clean anatase TiO2(101), surface Ti atom (bonded to 5 O, and to N of the adsorbate; 0.7 Å below the adsorbate-free surface's top heavy atom) beside intact adsorbed pyridine, surface coverage 0.86 nm⁻² by r2SCAN ΔSCF on r2SCAN+rVV10 geometries (remark: less sure for a transition metal in a compound) → ΔBE(Ti 2p3/2) vs. the substrate peak -0.01 eV, Ti 2p3/2 BE shift from the substrate line (initial-state part only) -0.13 eV, relaxation contribution to the Ti 2p3/2 chemical shift with respect to the substrate peak 0.12 eV